Computed values

r2SCAN meta-GGA gives an In atom (bonded to 6 O at 2.11 to 2.32 Å) (the lower in coupling of 2 such) in InGaZnO4 (amorphous, low density, 5.53 g/cm³) (melt-quench model no. 5, without defects) (remark: such values missed their lab check, which had only other elements; a learned potential made the glass) a C_Q (e²qQ/h) of ¹¹⁵In of -220 MHz and a ηQ of 0.56. HSE06 on r2SCAN geometries predicts that an In atom (bonded to 6 O at 2.11 to 2.39 Å) in non-crystalline In–Ga–Zn oxide with [In]:[Ga]:[Zn] = 5:1:3 (melt-quench model no. 4, without defects) (remark: such values missed their lab check, which had only other elements; a learned potential made the glass) has a C_Q (e²qQ/h) of ¹¹⁵In of -101 MHz. r2SCAN meta-GGA predicts that an In atom (bonded to 5 O; 3.81 Å from the defect) at an O vacancy (charge +2; the missing O was bonded to 3 In; nearest metals In at 2.2 Å, In at 2.4 Å, In at 2.6 Å, In at 3.2 Å and In at 3.6 Å) in amorphous In2O3 (remark: such values missed their lab check, which had only other elements; a learned potential made the glass; the sign means little, as η is near 1) has a C_Q (e²qQ/h) of ¹¹⁵In of -219 MHz and a ηQ of 0.91. HSE06 on r2SCAN geometries predicts that an In atom (bonded to 5 O; to 6 O without the defect; 2.70 Å from the defect) at an O vacancy (charge +2; the missing O was bonded to 2 In and 1 Ga; nearest metals In at 2.3 Å, Ga at 2.4 Å, In at 2.4 Å, In at 2.7 Å and Ga at 3.5 Å) in non-crystalline In–Ga–Zn oxide with [In]:[Ga]:[Zn] = 2:1:1 (remark: such values missed their lab check, which had only other elements; a learned potential made the glass; includes a lasting rearrangement of the glass) has a C_Q (e²qQ/h) of ¹¹⁵In of 205 MHz. HSE06 on r2SCAN geometries predicts that an In atom (bonded to 5 O; to 6 O without the defect; 2.10 Å from the defect) at an O vacancy (charge 0; the missing O was bonded to 2 In and 1 Zn; nearest metals Zn at 1.7 Å, In at 1.9 Å, In at 2.1 Å, In at 3.3 Å and Zn at 3.5 Å) in non-crystalline In–Ga–Zn oxide with [In]:[Ga]:[Zn] = 2:1:3 (remark: such values missed their lab check, which had only other elements; a learned potential made the glass; it may ionize in a larger cell) has a C_Q (e²qQ/h) of ¹¹⁵In of 302 MHz. LAK on r2SCAN geometries predicts that an In atom (bonded to 6 O; 3.94 Å from the defect) at interstitial H (charge -1; as a hydroxyl; nearest metals Ga at 2.5 Å, In at 2.8 Å, Zn at 2.8 Å, Zn at 3.2 Å and Ga at 3.3 Å) in non-crystalline In–Ga–Zn oxide with [In]:[Ga]:[Zn] = 3:1:2 (remark: such values missed their lab check, which had only other elements; a learned potential made the glass; it may ionize in a larger cell; metals trap two of the electrons, and in HSE06 such forms are almost never as stable as charge +1) has a C_Q (e²qQ/h) of ¹¹⁵In of 245 MHz. LAK on r2SCAN geometries predicts that an In atom (bonded to 5 O and 1 H; to 6 O without the defect; 2.12 Å from the defect) at an O vacancy holding one H (charge +1; as H on metal; the missing O was bonded to 3 In and 1 Ga; nearest metals Ga at 1.9 Å, In at 2.2 Å, In at 2.4 Å, In at 2.5 Å and Ga at 3.4 Å) in non-crystalline In–Ga–Zn oxide with [In]:[Ga]:[Zn] = 2:1:2 (remark: such values missed their lab check, which had only other elements; a learned potential made the glass) has a C_Q (e²qQ/h) of ¹¹⁵In of -185 MHz. LAK on r2SCAN geometries gives an In atom (neighbours O at 2.06, 2.10, 2.10, 2.11 and 2.45 Å; nearest metal Ga at 3.01 Å; 2.39 Å from the defect) at an O vacancy (charge +2; the missing O was bonded to 3 In and 1 Ga; nearest metals In at 2.2 Å, In at 2.3 Å, In at 2.4 Å, Ga at 2.4 Å and In at 3.1 Å) in non-crystalline In–Ga–Zn oxide with [In]:[Ga]:[Zn] = 4:1:1 (remark: such values missed their lab check, which had only other elements; a learned potential made the glass) a C_Q (e²qQ/h) of ¹¹⁵In of 222 MHz and a ηQ of 0.47. r2SCAN with semicore states gives an In atom (bonded to 5 O at 2.03 to 2.24 Å) in non-crystalline In–Ga–Zn oxide with [In]:[Ga]:[Zn] = 10:1:1 (melt-quench model no. 2, without defects) (remark: such values missed their lab check, which had only other elements; a learned potential made the glass) a C_Q (e²qQ/h) of ¹¹⁵In of -276 MHz. r2SCAN meta-GGA gives an In atom (with a share of the trapped electrons; neighbours O at 2.15, 2.18, 2.19 and 2.20 Å; nearest metal In at 2.97 Å; 2.79 Å from the defect) at interstitial H (charge -1; as a hydroxyl; nearest metals In at 2.5 Å, In at 2.7 Å, In at 2.7 Å, In at 2.7 Å and In at 2.8 Å) in a-In-Ga-O (cation ratio In:Ga = 3:1) (remark: such values missed their lab check, which had only other elements; a learned potential made the glass; it may ionize in a larger cell; metals trap two of the electrons, and in HSE06 such forms are almost never as stable as charge +1) a C_Q (e²qQ/h) of ¹¹⁵In of 250 MHz and a ηQ of 0.29. HSE06 on r2SCAN geometries gives an In atom (bonded to 6 O at 2.06 to 2.45 Å) (the higher in coupling of 2 such) in non-crystalline In–Ga–Zn oxide with [In]:[Ga]:[Zn] = 2:2:1 (melt-quench model no. 6, without defects) (remark: such values missed their lab check, which had only other elements; a learned potential made the glass) a C_Q (e²qQ/h) of ¹¹⁵In of 359 MHz. HSE06 on r2SCAN geometries gives an In atom (with a share of the trapped electrons; neighbours O at 2.10, 2.16, 2.16, 2.18 and 2.52 Å; nearest metal Ga at 3.19 Å; 2.14 Å from the defect) at an O vacancy (charge 0; the missing O was bonded to 3 In and 1 Ga; nearest metals In at 2.1 Å, In at 2.1 Å, Ga at 2.2 Å, In at 2.4 Å and In at 2.6 Å) in non-crystalline In–Ga–Zn oxide with [In]:[Ga]:[Zn] = 3:1:1 (remark: such values missed their lab check, which had only other elements; a learned potential made the glass; it may ionize in a larger cell) a C_Q (e²qQ/h) of ¹¹⁵In of -181 MHz and a ηQ of 0.71. HSE06 on r2SCAN geometries gives an In atom (bonded to 6 O; 3.93 Å from the defect) at an O vacancy holding two H (charge 0; as two H on metals; the missing O was bonded to 2 In and 1 Ga; nearest metals Ga at 1.8 Å, In at 2.1 Å, Zn at 3.0 Å, In at 3.2 Å and Zn at 3.4 Å) in amorphous In-Ga-Zn oxide (In:Ga:Zn = 5:1:6) (remark: such values missed their lab check, which had only other elements; a learned potential made the glass; includes a lasting rearrangement of the glass) a C_Q (e²qQ/h) of ¹¹⁵In of -182 MHz.